non-crystalline In-Ga oxide of metal composition In:Ga = 2:1, O atom (neighbours Ga at 1.92 Å (which has 3 O), In at 2.19 Å (6 O), In at 2.21 Å (5 O), In at 2.42 Å (6 O); 2.7 Å from the defect) at an O vacancy (charge 0; the missing O was bonded to 2 In and 2 Ga; nearest metals Ga at 1.6 Å, Ga at 1.7 Å, In at 2.6 Å, In at 2.8 Å and Ga at 3.4 Å) | HSE06 ΔSCF on r2SCAN geometries (remark: not checked against measurements; a learned potential made the glass; includes a lasting rearrangement of the glass) | O 1s BE shift vs. mean O BE of the defect-free film 0.58 eV
luzonite Ga0.75Al0.25As, yttrium substituting for gallium (Y(Ga)), ordered alloy, chemical potentials referenced to the elemental phases | rev-vdW-DF2 with HSE06 band edges (remark: not checked against measurements) | E_form (EF at midgap) -0.15 eV | thermodynamically stable charge state at EF = E_VBM + Eg/2 0.00 e
alpha-cristobalite SiO2 (101) surface carrying 4.9 × 10¹⁴ single silanols/cm², band of the antisymmetric deformation of CH3 bonded to Si (6 modes per cell) at the reacting site before the step O-SiMe3* + ZrCp(NMe2)3 → O-Zr(C5H5)(NMe2)2* + SiMe3(NMe2) (earlier: SiMe3(NMe2) binds at O-H and loses NMe2 as HNMe2), cell area 1.6 nm² | rev-vdW-DF2 (remark: not checked against measurements) | out-of-plane IR intensity per cell 8.1 km/mol
Mo(C6H6)2 adsorbed on Mo(110) | detailed balance with unit sticking on rev-vdW-DF2 (remark: this method missed its lab check on binding energies) | base-10 logarithm of the desorption rate constant in s⁻¹ at 300 °C -1.6 | base-10 logarithm of the desorption rate constant in s⁻¹ at 400 °C 1.0
gas-phase formation of Nb(CH3)Cl4 and Ga(CH3)2Cl from NbCl5 and Ga(CH3)3 via ligand exchange | PBE0-D3(BJ)//ωB97X-D3(BJ) (remark: not checked against measurements) | heat of reaction ΔH at 298 K -30.6 kJ mol⁻¹
AlN(10-10) slab with a single H adsorbed on every top-layer N and a single OH on every top-layer Al, band of the O-H stretch of hydrogen-bonded OH bonded to Al and Hf (one mode per cell) at the reacting site after the step O-H* + Hf(NMe2)4 → O-Hf(NMe2)3* + HNMe2, cell area 0.9 nm² | r2SCAN+rVV10 (remark: the product may have lower forms) | d_avg of the bonds involved in the stretching mode 0.976 Å | hydrogen-to-oxygen distance in the hydrogen bond 1.98 Å
formation of Al(CH3CH(CH2)CH3)Cl* and CH3CH(CH2)CH3* from Al(CH3CH(CH2)CH3)2Cl* on the NiAl(100) slab terminated by Al atoms | harmonic transition-state theory on optB88-vdW//rev-vdW-DF2 (remark: the same calculation in rev-vdW-DF2 missed its lab check on barriers) | log10 of the forward rate constant in s⁻¹ at 200 °C 7.4 | log10 of the forward rate constant in s⁻¹ at 300 °C 8.3 | log10 of the forward rate constant in s⁻¹ at 400 °C 9.0 | log10 of the reverse rate coefficient in s⁻¹ per surface site at 300 °C, for unit coverages of the reacting species 3.9 | log10 of the reactive sticking coefficient at 300 °C 0.0
amorphous multicomponent oxide with In, Ga and Zn cations in a mole ratio of 2:1:3, metal atom (of those within 4 Å) whose 1s level changes most at interstitial H (charge +1) | r2SCAN (remark: such values missed their lab check, which had only other elements; a learned potential made the glass; some sites include a lasting rearrangement of the glass) | unsigned ¹¹⁵In QCC (C_Q), avg. of 12 In sites 204 MHz | smallest absolute ¹¹⁵In quadrupole coupling constant C_Q among 12 sites where the atom is In 33 MHz | ¹¹⁵In C_Q magnitude (max. of 12 In sites) 290 MHz | ¹¹⁵In C_Q magnitude std. dev. (1σ, 12 In sites) 76 MHz | mean absolute nuclear quadrupole coupling constant C_Q of indium-115 across the 6 sites with 5 bonded oxygen neighbours 218 MHz | mean absolute nuclear quadrupole coupling constant C_Q of indium-115 across the 5 sites with 6 bonded oxygen neighbours 196 MHz
cubic CoAl [Pm-3m], phosphorus interstitial (P(i)), lowest-energy site, P coordinated by 4 Co and 4 Al, P from PH3 with H2 as by-product | r2SCAN (remark: not checked against measurements; run without spin, though r2SCAN would give the crystal moments; the small cell strains the interstitial, raising its energy) | solution energy without ZPE correction 6.34 eV | dissolution energy including zero-point vibrational energy 6.19 eV
third activated complex of the reaction in which an aqueous HF2⁻ ion breaks the titanium–oxygen bond of the TiO2 model compound Ti(OH)3-OTi(OH)3, 6 further explicit waters, etchant at 1 mol/L, a path on which the metal first binds the new group; at this point: Ti-O breaks | B3LYP-D4/C-PCM | Ti–O distance to the leaving group 3.068 Å | modulus of the imaginary frequency ωi 45 1/cm
non-crystalline In-Zn oxide of metal composition In:Zn = 2:1, O atom (bonded to 4 In at 2.13 to 2.23 Å), quenched sample no. 5, free of defects | HSE06 on r2SCAN geometries (remark: such values missed their lab check; a learned potential made the glass) | ¹⁷O C_Q -2.33 MHz
ordered Hf0.5Zr0.5O2 [Pc], complex of nitrogen substituting for oxygen and magnesium substituting for hafnium (N(O)–Mg(Hf)), polar orthorhombic phase, Hf and Zr in alternate (001) planes, charge +3, at a 3-fold site of O, C1 symmetry, local vibrational mode: the highest of 3 | r2SCAN (remark: its lab check passed, but had no case like this) | ν_harm(¹⁵N) − ν_harm(¹⁴N) for isotopic substitution of the defect N -23.9 1/cm